Computed values

PBEsol on HSE06 geometries run on rutile (titanium(IV) oxide), complex of aluminum on the titanium site and magnesium on the titanium site, charge 0, spin 1/2, about C1 symmetry, nucleus: Ti with 6 O at 1.80 to 2.11 Å, 3.93 Å from the atom with the most spin (remark: a lower, rearranged state exists) finished: isotropic part of the ⁴⁷Ti hyperfine tensor = -1.03 MHz, A_dip(⁴⁷Ti) (A∥ = A_iso + 2A_dip) = -0.37 MHz, spin density integrated over the atom's Voronoi cell = 0.000 electrons
PBEsol on HSE06 geometries run on o-hafnium dioxide in Pca21, No. 29, complex of titanium on the hafnium site and an oxygen vacancy, charge +1, spin 1/2, on the O site with 4 Hf at a mean 2.18 Å, about C1 symmetry, nucleus: Ti with 6 O at 1.91 to 2.30 Å, part of the defect and with the most spin (remark: transition-metal guests' couplings missed their lab check; much of the isotropic part may be the PAW potential's error; the electron may be partly the host's own; the orbital term is left out, and may be large) finished: isotropic part of the ⁴⁷Ti hyperfine tensor = 13.4 MHz